First-principles data

[DFT-r2SCAN] Cu₂O₅Sr₂ in Pbam: electrons per atom (filled shells, Cu 3d) = 9.0, band centre from the Fermi level (filled shells, Cu 3d) = -3.06 eV, electrons per atom (filled shells, O 2p) = 5.1, band centre from the Fermi level (filled shells, O 2p) = -2.30 eV
[DFT-r2SCAN] ThAs2 in Pnma: electrons per atom (filled shells, Th 6d) = 2.6, electrons per atom (filled shells, Th 5f) = 0.6, band centre from the Fermi level (filled shells, Th 5f) = -1.83 eV, electrons per atom (filled shells, As 4s) = 1.6, band centre from the Fermi level (filled shells, As 4s) = -10.46 eV, electrons per atom (filled shells, As 4p) = 3.5
[r²SCAN+rVV10] Br₃FrIn in P-3: electrons per atom (filled shells, In 5s) = 1.1, band centre from the valence band top (filled shells, In 5s) = -4.46 eV, electrons per atom (filled shells, In 5p) = 1.5, electrons per atom (filled shells, Br 4p) = 5.5, band centre from the valence band top (filled shells, Br 4p) = -1.36 eV
[r²SCAN+rVV10] As₂CuK₅ in P6₃/mmc: electrons per atom (filled shells, K 3p) = 6.0, band centre from the valence band top (filled shells, K 3p) = -14.98 eV, electrons per atom (filled shells, Cu 3d) = 9.8, band centre from the valence band top (filled shells, Cu 3d) = -2.07 eV, electrons per atom (filled shells, As 4s) = 1.8, band centre from the valence band top (filled shells, As 4s) = -9.35 eV
[r²SCAN+U] In3CrF6 in Fm-3m: electrons per atom (filled shells, In 5s) = 1.8, band centre from the valence band top (filled shells, In 5s) = -2.58 eV, electrons per atom (filled shells, In 5p) = 0.5, band centre from the valence band top (filled shells, In 5p) = -4.67 eV, electrons per atom (filled shells, Cr 3d) = 3.9, band centre from the valence band top (filled shells, Cr 3d) = -3.05 eV
[DFT-r2SCAN] As₃GaIr₄La₂ in P-4m2: electrons per atom (filled shells, La 5d) = 2.2, band centre from the Fermi level (filled shells, La 5d) = -3.06 eV, electrons per atom (filled shells, La 4f) = 0.2, band centre from the Fermi level (filled shells, La 4f) = -2.09 eV, electrons per atom (filled shells, Ir 5d) = 7.9, band centre from the Fermi level (filled shells, Ir 5d) = -3.19 eV
[r²SCAN+U] monazite lanthanum chromate(V): electrons per atom (filled shells, O 2p) = 4.7, band centre from the valence band top (filled shells, O 2p) = -3.97 eV
[r²SCAN+rVV10] BaSb₂Sn₂ in R-3m: electrons per atom (filled shells, Ba 5p) = 6.0, band centre from the Fermi level (filled shells, Ba 5p) = -14.47 eV, electrons per atom (filled shells, Sn 5s) = 1.7, band centre from the Fermi level (filled shells, Sn 5s) = -7.14 eV, electrons per atom (filled shells, Sn 5p) = 2.3, band centre from the Fermi level (filled shells, Sn 5p) = -3.74 eV
[r²SCAN+rVV10] Nd₂Rb₃TbTe₆ in C2/m: electrons per atom (filled shells, Rb 4p) = 6.0, band centre from the valence band top (filled shells, Rb 4p) = -11.06 eV, electrons per atom (filled shells, Nd 5d) = 1.8, electrons per atom (filled shells, Tb 5d) = 1.8, electrons per atom (filled shells, Te 5s) = 1.7, band centre from the valence band top (filled shells, Te 5s) = -9.93 eV
[r²SCAN+rVV10] C₁₃H₁₁F₆N₄P in P2₁/m: electrons per atom (filled shells, C 2p) = 2.7, band centre from the valence band top (filled shells, C 2p) = -4.66 eV, electrons per atom (filled shells, H 1s) = 0.7, band centre from the valence band top (filled shells, H 1s) = -5.89 eV, electrons per atom (filled shells, P 3p) = 0.8, band centre from the valence band top (filled shells, P 3p) = -7.69 eV
[DFT-r2SCAN] La4YAu5 in P4/mmm: electrons per atom (filled shells, La 5d) = 2.2, band centre from the Fermi level (filled shells, La 5d) = -2.38 eV, electrons per atom (filled shells, La 4f) = 0.2, band centre from the Fermi level (filled shells, La 4f) = -2.03 eV, electrons per atom (filled shells, Y 4d) = 2.1, band centre from the Fermi level (filled shells, Y 4d) = -2.63 eV
[DFT-r2SCAN] Pt₂Zr₁₃ in P-1: electrons per atom (filled shells, Zr 4d) = 3.1, band centre from the Fermi level (filled shells, Zr 4d) = -1.48 eV, electrons per atom (filled shells, Pt 5d) = 8.8, band centre from the Fermi level (filled shells, Pt 5d) = -4.18 eV